compound; space group; case; theory; density of states within about 0.2 eV of the Fermi energy [states/eV per atom]
Zr₂SbN₂; I4/mmm; pressure: 2 GPa; DFT (LDA); 0.131